Simulation summary

With RPBE on r2SCAN+rVV10 geometries, we obtain for a shorted metal-ferroelectric-metal structure of Pca2_1 Hf0.5Zr0.5O2(001) with Ti-terminated TiN(111) as top and bottom electrodes (8 cation planes thick, ordered alloy, rock-salt TiN strained to fit the film, abrupt single-domain model, polarization counted from cubic fluorite, with W in place of all the outermost cations and 1 O added for each outermost cation at its top interface, polarized toward the top interface) (remark: not checked against measurements; sensitive to spin) a normal component of the electric field within the film (negative if directed against the polarisation) of 6.6 MV/cm.
Calculations on a wurtzite-type ZnO(0001) capacitor with C-terminated TaC(111) electrodes at zero bias (single-domain film of 8 cation layers, sharp interfaces, rocksalt TaC electrodes strained to the film lattice) with LDA on r2SCAN+rVV10 geometries (remark: not checked against measurements; carriers spilled into the film in r2SCAN+rVV10, so barriers and fields reflect a pinned band edge, not the interface) yield a normal component of the electric field within the film (negative if directed against the polarisation) of 7.9 MV/cm.
With TASK on r2SCAN+rVV10 geometries, we obtain for a metal-ferroelectric-metal stack of (001)-oriented P4mm KNbO3 and Ir(001) electrodes at zero bias (thickness 16 cation planes, NbO2 at the lower interface and KO at the upper, fcc Ir at the film's in-plane lattice constant, abrupt interfaces, one domain, P↑ pointing at the top interface) (remark: not checked against measurements; sensitive to the k-mesh; a band edge is near the Fermi level in r2SCAN+rVV10, so carriers may spill into the film) a normal component of the electric field within the film (negative if directed against the polarisation) of -0.8 MV/cm.
With r2SCAN+rVV10, we obtain for a ferroelectric o-phase (Pca21) ZrO2 (001) layer between two grounded W (110) contacts (film thickness 10 cation planes, BCC W electrodes strained to the film, sharp interfaces, single domain, cubic fluorite reference for P) (remark: not checked against measurements) a normal component of the electric field within the film (negative if directed against the polarisation) of 1.3 MV/cm.
Calculations on a shorted capacitor of polar (Pca21) HfO2 (001) between Ru(0001) electrodes (8 cation planes thick, hcp Ru strained to fit the film, abrupt single-domain model, polarization counted from cubic fluorite) with TASK on r2SCAN+rVV10 geometries (remark: not checked against measurements; the electrode is strained by up to 6.4%) yield a normal component of the electric field within the film (negative if directed against the polarisation) of 3.2 MV/cm.
Calculations on a wurtzite-type Ga0.67Sc0.33N(0001) capacitor with Al-terminated RuAl(001) electrodes at zero bias (abrupt-interface single-domain slab with 8 cation planes, minority cations forming ordered zigzag chains, film lattice imposed in plane on CsCl-type RuAl) with RPBE on r2SCAN+rVV10 geometries (remark: not checked against measurements) yield a normal component of the electric field within the film (negative if directed against the polarisation) of -1.2 MV/cm.
With TASK on r2SCAN+rVV10 geometries, we obtain for a shorted metal/Al0.67Sc0.33N/metal structure ((0001)-oriented wurtzite film, Ru(0001) electrodes) (8 cation planes thick, ordered alloy with zigzag chains of the rarer cation, hcp Ru strained to fit the film, abrupt single-domain model, with 1/3 N added for each outermost cation at its top interface, polarized away from the top interface) (remark: not checked against measurements) a normal component of the electric field within the film (negative if directed against the polarisation) of -2.2 MV/cm.
With TASK on r2SCAN+rVV10 geometries, we obtain for a ferroelectric o-phase (Pca21) HfO2 (001) layer between two grounded Mo (110) contacts (8 cation planes thick, bcc Mo strained to fit the film, abrupt single-domain model, polarization counted from cubic fluorite, with 1/2 O added and 1/2 H added for each outermost cation at its top interface, polarized toward the top interface) (remark: not checked against measurements) a normal component of the electric field within the film (negative if directed against the polarisation) of -0.9 MV/cm.
Calculations on a shorted capacitor of wurtzite Zn0.67Mg0.33O (0001) between N-ended VN(111) electrodes (8 cation planes thick, ordered alloy with zigzag chains of the rarer cation, rock-salt VN strained to fit the film, abrupt single-domain model) with LDA on r2SCAN+rVV10 geometries (remark: not checked against measurements; an electrode reconstructed; a band edge may be pinned at the Fermi level) yield a normal component of the electric field within the film (negative if directed against the polarisation) of 2.0 MV/cm.
Calculations on a ferroelectric o-phase (Pca21) ZrO2 (001) layer between two grounded Pt (111) contacts (film: 8 cation layers, single domain, electrodes: FCC Pt strained to film, interfaces: abrupt, polarization reference: cubic fluorite) with LDA on r2SCAN+rVV10 geometries (remark: not checked against measurements; the electrode is strained by up to 5.3%; an electrode reconstructed) yield a normal component of the electric field within the film (negative if directed against the polarisation) of 2.3 MV/cm.
Calculations on a ferroelectric o-phase (Pca21) ZrO2 (111) layer between two grounded Ru (0001) contacts (6 cation planes thick, hcp Ru strained to fit the film, abrupt single-domain model, polarization counted from cubic fluorite, with 1/2 O removed and 1/2 F added for each outermost cation at its top interface, polarized toward the top interface) with TASK on r2SCAN+rVV10 geometries (remark: not checked against measurements) yield a normal component of the electric field within the film (negative if directed against the polarisation) of 1.1 MV/cm.
Calculations on a shorted capacitor of wurtzite GaN (0001) between V-ended VN(111) electrodes (8 cation planes thick, rock-salt VN strained to fit the film, single domain) with r2SCAN+rVV10 (remark: not checked against measurements; an interface reacted; carriers spilled into the film in r2SCAN+rVV10, so barriers and fields reflect a pinned band edge, not the interface) yield a normal component of the electric field within the film (negative if directed against the polarisation) of 12.2 MV/cm.
With RPBE on r2SCAN+rVV10 geometries, we obtain for a shorted metal-ferroelectric-metal structure of Pca2_1 HfO2(001) with Ti-terminated TiC(111) as top and bottom electrodes (8-cation-layer film, NaCl-type TiC coherently strained to it, single domain, atomically abrupt interfaces, cubic fluorite as the polarization reference) (remark: not checked against measurements; the film became distorted at an interface) a normal component of the electric field within the film (negative if directed against the polarisation) of -2.9 MV/cm.
With PBEsol on r2SCAN+rVV10 geometries, we obtain for a short-circuited CoSi2(001)/Hf0.5Zr0.5O2(001)/CoSi2(001) capacitor with a ferroelectric Pca2_1 film and Si-terminated electrodes (8 cation planes thick, ordered alloy, fluorite-type CoSi2 strained to fit the film, abrupt single-domain model, polarization counted from cubic fluorite, with 1/2 N added for each outermost cation at its top interface, polarized away from the top interface) (remark: not checked against measurements; the electrode is strained by up to 5.1%) a normal component of the electric field within the film (negative if directed against the polarisation) of 1.6 MV/cm.
Calculations on a metal-ferroelectric-metal stack of (001)-oriented P4mm BaTiO3 and Al(001) electrodes at zero bias (16 cation planes thick, ending in TiO2 below and BaO above, fcc Al strained to fit the film, started as one domain, polarized away from the top interface) with LDA on r2SCAN+rVV10 geometries (remark: not checked against measurements; an electrode reconstructed; carriers spilled into the film in r2SCAN+rVV10, so barriers and fields reflect a pinned band edge, not the interface) yield a normal component of the electric field within the film (negative if directed against the polarisation) of 1.0 MV/cm.
With RPBE on r2SCAN+rVV10 geometries, we obtain for a shorted capacitor of wurtzite Al0.67Sc0.33N (0001) on Mo(110) and under Ti-ended TiN(111) (8 cation planes thick, ordered alloy with zigzag chains of the rarer cation, bcc Mo and rock-salt TiN strained to fit the film, abrupt single-domain model, polarized toward the top interface) (remark: not checked against measurements; the top electrode is strained by up to 5.6%) a normal component of the electric field within the film (negative if directed against the polarisation) of 3.6 MV/cm.
Calculations on t-PbZr0.5Ti0.5O3(001) (space group P4mm) between Co-terminated CoAl(001) electrodes in short circuit (17 cation planes thick, ending in PbO, ordered alloy, CsCl-type CoAl strained to fit the film, abrupt single-domain model) with LDA on r2SCAN+rVV10 geometries (remark: not checked against measurements; sensitive to spin; a band edge may be pinned at the Fermi level) yield a normal component of the electric field within the film (negative if directed against the polarisation) of -2.3 MV/cm.
With LDA on r2SCAN+rVV10 geometries, we obtain for a wurtzite Zn0.67Mg0.33O(0001) capacitor with N-terminated MoN(0001) electrodes under short-circuit boundary conditions (abrupt-interface single-domain slab with 8 cation planes, minority cations forming ordered zigzag chains, film lattice imposed in plane on NiAs-type MoN) (remark: not checked against measurements; an electrode reconstructed; carriers spilled into the film in r2SCAN+rVV10, so barriers and fields reflect a pinned band edge, not the interface) a normal component of the electric field within the film (negative if directed against the polarisation) of -3.0 MV/cm.
With LDA on r2SCAN+rVV10 geometries, we obtain for a shorted capacitor of polar (Pca21) Hf0.5Zr0.5O2 (001) on Ti-ended TiN(111) and under Ta-ended TaN(111) (8 cation planes thick, ordered alloy, rock-salt TiN and rock-salt TaN strained to fit the film, abrupt single-domain model, polarization counted from cubic fluorite, polarized away from the top interface) (remark: not checked against measurements; an electrode reconstructed; the film became distorted at an interface) a normal component of the electric field within the film (negative if directed against the polarisation) of -3.0 MV/cm.
Calculations on t-KNbO3(001) (space group P4mm) between Ir-terminated IrAl(001) electrodes in short circuit (16 cation planes thick, ending in NbO2 below and KO above, CsCl-type IrAl strained to fit the film, abrupt single-domain model, polarized toward the top interface) with r2SCAN+rVV10 (remark: not checked against measurements; the electrode is strained by up to 6.1%; sensitive to the k-mesh; carriers spilled into the film in r2SCAN+rVV10, so barriers and fields reflect a pinned band edge, not the interface) yield a normal component of the electric field within the film (negative if directed against the polarisation) of -1.4 MV/cm.
With PBEsol on r2SCAN+rVV10 geometries, we obtain for a ferroelectric o-phase (Pca21) Hf0.5Zr0.5O2 (111) layer between two grounded Ru (0001) contacts (6 cation planes thick, ordered alloy, hcp Ru strained to fit the film, abrupt single-domain model, polarization counted from cubic fluorite, with In in place of all the outermost cations and 1/2 O removed for each outermost cation at its top interface, polarized toward the top interface) (remark: not checked against measurements) a normal component of the electric field within the film (negative if directed against the polarisation) of 6.5 MV/cm.
With r2SCAN+rVV10, we obtain for a ferroelectric o-phase (Pca21) Hf0.5Zr0.5O2 (001) layer between two grounded Mo (110) contacts (8 cation planes thick, ordered alloy, bcc Mo strained to fit the film, single domain, polarization counted from cubic fluorite, with Si in place of all the outermost cations at its top interface, polarized away from the top interface) (remark: not checked against measurements) a normal component of the electric field within the film (negative if directed against the polarisation) of -1.4 MV/cm.
With LDA on r2SCAN+rVV10 geometries, we obtain for a Pca2_1 Hf0.5Zr0.5O2(111) ferroelectric capacitor with Pt(111) electrodes under short-circuit boundary conditions (6 cation planes thick, ordered alloy, fcc Pt strained to fit the film, abrupt single-domain model, polarization counted from cubic fluorite, with 1/2 H added for each outermost cation at its top interface, polarized away from the top interface) (remark: not checked against measurements) a normal component of the electric field within the film (negative if directed against the polarisation) of 1.6 MV/cm.
Calculations on a shorted capacitor of polar (Pca21) Hf0.5Zr0.5O2 (001) between W(110) electrodes (8 cation planes thick, ordered alloy, bcc W strained to fit the film, abrupt single-domain model, polarization counted from cubic fluorite, with 1/6 O added for each outermost cation at its top interface, polarized toward the top interface) with r2SCAN+rVV10 (remark: not checked against measurements) yield a normal component of the electric field within the film (negative if directed against the polarisation) of 2.5 MV/cm.